Simulation summary

initially bare Cu(110), then modified (added N: 2.8 per nm²), recoil ejection of N from the surface, kick along the outward normal to the N atom, which has 4 N-Cu bonds to the surface and lies 0.02 Å below the highest atom, 0.72 nm² cell at 0 K, one trajectory after a recoil of 5.247 eV by r2SCAN molecular dynamics -> normal component of the N kinetic energy after 6.47 fs 4.59 eV, normal component of the N kinetic energy after 13.75 fs 3.17 eV, normal component of the N kinetic energy after 21.32 fs 1.78 eV, normal component of the N kinetic energy after 34.54 fs 0.78 eV, normal component of the N kinetic energy after 51.32 fs 0.43 eV, normal component of the N kinetic energy after 76.58 fs 0.22 eV
low-density amorphous InGaZnO₄ (4.75 g/cm³), Zn atom (bonded to 5 O; to 4 O without the defect; 3.53 Å from the defect) at an O vacancy with one H 4.1 Å away (charge +1; as H on metal; the missing O was bonded to 2 Ga and 1 Zn; the metals nearest to the vacant site are Zn at 2.0 Å, Ga at 2.5 Å, Ga at 3.3 Å, In at 3.6 Å and In at 3.7 Å) by r2SCAN (remark: not checked against measurements; a learned potential made the glass; includes a lasting rearrangement of the glass; without the cell's charged background, about 0.2 eV higher per unit of positive charge; with the core hole its sign may differ) -> Zn 1s XPS binding energy shift (initial-state approximation) referenced to the mean of all Zn sites in the defect-free film -0.08 eV, initial-state ΔBE(Zn 1s) vs. the same atom without the defect -0.27 eV
alpha-quartz SiO2 in P3221, Cd on Si's site, charge +2, spin 2, about C2 symmetry, nucleus: Si with 4 O at 1.58 to 1.68 Å, 1.68 Å from the atom with the most spin, mean of 4 alike by r2SCAN on HSE06 geometries (remark: a lower, rearranged state exists; the ground state is unsure) -> local spin population from Voronoi analysis -0.016 electrons
reaction CH₃CH₂I* → CH₂CH₂I* + H* on Ir(111) precovered with 1.9 hfac per nm², 1.61 nm² cell, hfac: hexafluoroacetylacetonate by harmonic transition-state theory on optB88-vdW//rev-vdW-DF2 (remark: the same calculation in rev-vdW-DF2 missed its lab check on clean surfaces' barriers; any barrier to entering the layer is left out) -> log10 of the reactive uptake coefficient at 300 °C, excluding site blocking by the layer -0.2
monoclinic ZrO2 in P21/c, Nb on Zr's site next to interstitial F, charge +1, spin 1/2, about C1 symmetry, nucleus: Nb with 7 O at 1.91 to 2.33 Å, part of the defect, 3.91 Å from the atom with the most spin by DD-PBE0 on HSE06 geometries (remark: not checked against measurements; a lower, rearranged state exists) -> ⁹³Nb quadrupole coupling constant e²Qq/h -81.0 MHz
first transition state in the aqueous cleavage of the Si-O bond of Si(OSiH3)2(O⁻)-OSiH3 (a cluster model of SiO2 in an alkali) by HF2⁻, 3 further explicit waters, etchant at 1 mol/L, associative path; at this point: Si-F forms by ωB97M-V/SMD//B3LYP-D4 (remark: continuum solvation is poor at so high a charge) -> Si–O(leaving group) Wiberg bond index 0.71, charge of the central Si in Knizia's intrinsic atomic orbital scheme 1.89 e, leaving O atom charge (IAO) -1.01 e, Si-F Wiberg bond order (forming bond) 0.22
gas-phase reaction InMe2(OtBu) → InMe2(OH) + Me2C=CH2 by ωB97M-V//PBE0-D3(BJ) (remark: not checked against measurements) -> G(products) − G(reactants) at 298 K and 1 bar 3 kJ/mol
hydroxylated m-HfO₂(1̄11) with terminal and bridging OH coverages of 2.3 and 2.3 nm⁻², F atom (bonded to S; 2.6 Å above the adsorbate-free surface's top heavy atom) of intact adsorbed SF4, areal coverage of 0.76 per square nanometer by PBEsol ΔSCF on r2SCAN+rVV10 geometries (remark: its lab check passed, but had no case like this; partly dissociated, with a bond stretched by over 18%; at best metastable, as a reacted form is lower) -> F 1s binding energy (referenced to the vacuum level of the adsorbate-free surface, calibrated to one measured line) 692.31 eV
amorphous InGaZnO_x (In/Ga/Zn molar ratio 1/3/2), Ga atom (neighbours O at 1.86, 1.88, 1.88 and 1.94 Å; nearest metal Ga at 3.04 Å; 3.99 Å from the defect) at an O vacancy with one H 3.6 Å away (charge 0; as H on metal; the missing O was bonded to 1 Ga and 3 Zn; the metals nearest to the vacant site are Zn at 1.4 Å, Ga at 1.8 Å, Ga at 3.2 Å, Zn at 3.4 Å and Ga at 3.6 Å) by LAK on r2SCAN geometries (remark: a learned potential made the glass; this form is never the stable one in HSE06) -> s contribution to the local spin moment in the PAW sphere 0.002 electrons, α minus β p-electron population in the atom's PAW sphere 0.002 electrons, d spin density integrated over the atom's PAW sphere 0.000 electrons
wurtzite AlN, vacancy–calcium defect pair (VN–CaAl), total spin moment of 1 μB in the -1 charge state and 0 μB in the -2 charge state by r2SCAN (remark: a lower electronic state was found; such values missed their lab check) -> reorganisation energy λ for q = -1, starting at the q = -2 equilibrium geometry 0.73 eV, Huang–Rhys factor for lattice relaxation after the charge-state change -2 → -1, evaluated in charge state -1 12, 1D effective phonon energy ħΩ, charge -1, -1/-2 CCD 50 meV, reorganisation energy λ for q = -2, starting at the q = -1 equilibrium geometry 0.69 eV, Huang–Rhys factor for lattice relaxation after the charge-state change -1 → -2, evaluated in charge state -2 11, 1D effective phonon energy ħΩ, charge -2, -1/-2 CCD 50 meV
Mg substituting for Si at the coincidence interface of Si-terminated CoSi₂(111) with two sheets of graphene, most stable site, solute coverage 1 atom/1.10 nm², coincidence of 3:7 surface cells, twist angle 10.9°, in-plane strain in graphene of 0.1% and 0.1% by r2SCAN+rVV10 (remark: an idealized interface, with no sites tried inside the graphene) -> nearest C neighbour distance from the Mg solute 2.53 Å, nearest Co neighbour distance from the Mg solute 2.62 Å, nearest Si neighbour distance from the Mg solute 3.17 Å, q_Bader of the Mg solute 1.52 e, Voronoi volume of the Mg solute 21.3 Å3
zinc-blende AlAs in F4̄3m, vacancy–indium defect pair (VAl–InAl), in the energetically most favorable arrangement on its migration route by HSE06 (remark: a rival form or path lies close; not checked against measurements) -> lowest principal value of the force dipole tensor at defect charge q = -3, Fermi level at the top of the valence band (positive when it dilates the crystal) -1.0 eV, intermediate principal value of the elastic dipole tensor (positive = expansive) for charge state -3, Fermi level at the VBM -0.2 eV, largest principal elastic dipole component, q = -3, Fermi level referenced to and set at the VBM (positive sign for lattice dilation) 0.4 eV